formula; space group; case; theory; remark; result
quartz-type germanium dioxide; -; aluminum on the germanium site, charge +1, spin 1, about C2 symmetry, nucleus: O with 1 Al at 1.68 Å and 1 Ge at 1.72 Å, 2.72 Å from the atom with the most spin, mean of 2 alike; HSE06; -; "isotropic ¹⁷O hyperfine coupling a -4.13 MHz; axial ¹⁷O hyperfine coupling b (A∥ = a + 2b) -3.85 MHz; quadrupole coupling eQVzz/h of ¹⁷O -5.35 MHz; field-gradient asymmetry η 0.19; net spin on the atom (in its Voronoi cell) 0.073 electrons; net s spin on the atom (in its PAW sphere) 0.002 electrons"
monoclinic Al7BN8; No. 8; barium on the boron site, alloy with an ordered atomic arrangement; r2SCAN with HSE06 band edges + a polaron self-interaction correction; "not converged with the cell's size; this method missed its lab check on levels"; "zero phonon line (electron capture at charge 0) 3.88 eV; relaxation energy (electron capture at charge 0) 0.78 eV; mean phonon energy (electron capture at charge 0) 77 meV; lower bound on the Huang Rhys factor (electron capture at charge 0) 10.2; classical barrier to nonradiative capture (electron capture at charge 0) 3.05 eV; emission width at 300 K (electron capture at charge 0) 0.61 eV"
hollow-site C adatom dangling bond backed by three Si near the SiO2/4H-SiC interface on the polar faces (model 3); -; 0.5 Å into the amorphous SiO2 from interface 1, the Si face, (0001), of 4H-SiC against SiO2, total charge 0, reaction: C• + H2 → C-H + H; LC-ωPBE; "one path at one site in one model; the reactants have a lower arrangement; the same calculation in HSE06 missed its lab check"; forward barrier 0.19 eV
breakdown of RhCl(CO)* into RhCl* and CO* on an Rh(211) surface carrying a preadsorbed O layer of 15.0 atoms per nm²; -; A = 1.07 nm²; optB88-vdW//rev-vdW-DF2; "the same calculation in rev-vdW-DF2 missed its lab check on clean surfaces' barriers; the search may have missed a lower arrangement of the layer; it binds differently on the clean surface"; energy of the transition state less that on the clean surface, both relative to the gas 3.47 eV
Pca2₁ HfO2 with 12.5% Y on cation sites, compensated by vacancies on 3.12% of O sites; -; film orientation (111), biaxial strain +2%, one Hf28Y4O62 SQS, switching path: uniform, via Pbcm, oxygen through the cation planes; r2SCAN+rVV10; not checked against measurements; "switching barrier 196.4 meV per formula unit; energy of the reversed state relative to the start, with the dopants left in place 20.1 meV per formula unit; spontaneous polarization (half the charge switched along c) 72.9 μC/cm²; spontaneous polarization (normal to the film) 41.2 μC/cm²"
dissociation of adsorbed SiH3CH3 into adsorbed CH3 and SiH3 on the Si-terminated (112) surface of tetragonal MoSi2 carrying 19.4 Mo atoms per nm²; -; A = 1.24 nm²; rev-vdW-DF2; "this method missed its lab check on clean surfaces' barriers; the clean surface was searched harder than the layer; it binds differently on the clean surface"; energy of the transition state less that on the clean surface, both relative to the gas -2.63 eV
monoclinic ZrO2; P21/c; Pb on Zr's site, charge -1, spin 1/2, about C1 symmetry, nucleus: O with 2 Zr at 2.00 to 2.10 Å and 1 Pb at 2.19 Å, 2.19 Å from the atom with the most spin; HSE06; this charge is never the stable one; net p spin on the atom (in its PAW sphere) 0.077 electrons
sapphire (alumina); -; pair made of zirconium on the aluminum site and zirconium on the aluminum site, charge -1, spin 1/2, about Ci symmetry, nucleus: O with 3 Al at 1.82 to 2.11 Å and 1 Zr at 2.15 Å, 2.15 Å from the atom with the most spin, mean of 2 alike; HSE06; -; "isotropic ¹⁷O hyperfine coupling a -2.51 MHz; axial ¹⁷O hyperfine coupling b (A∥ = a + 2b) -3.92 MHz; quadrupole coupling eQVzz/h of ¹⁷O 2.84 MHz; field-gradient asymmetry η 0.59; net spin on the atom (in its Voronoi cell) 0.045 electrons; net p spin on the atom (in its PAW sphere) 0.012 electrons"